DFT results

Formula, Symmetry, System, Method, Result
CaTi2O4-type Al2MgO4, -, "uniaxial ε_[001] = +1%, ε_⊥ = 0", evGW0@r2SCAN, computed band gap 8.49 eV
cesium aluminum chloride Cs2AlCl5, I4mm, -, PET-OMAD-S (machine-learned potential), volume 33.1 Å³/atom